DFT results

When cubic ZrC(100) on a hexagonal Nb2AlC(10-10) substrate is calculated with r2SCAN+rVV10, the work of separation per unit area is 1.67 J/m², the d_min (film–substrate) is 2.08 Å and the Φ(film) − Φ(substrate) is -0.0646 eV.
When rhombohedral LaAlO3(10-14) on a rhombohedral KPrO2(10-14) substrate is calculated with r2SCAN+rVV10, the work of separation per unit area is 0.910 J/m², the d_min (film–substrate) is 2.33 Å and the interface dipole potential is 2.08 eV.
We ran r2SCAN+rVV10 on tetragonal Sn(100) on a monoclinic Ga2O3(100) substrate (remark: this method failed a lab check: work of separation) and found that its work of separation per unit area is 0.461 J/m².
We ran r2SCAN+rVV10 on Rh(001) bonded to YVO4(100) (remark: this method failed a lab check: a work of adhesion's change between two substrates) and found that its interface separation energy is 1.22 J/m², its adhesion work (no more than twice the surface energy of the metal) is 1.22 J/m² and its Young–Dupré contact angle is 127 degrees.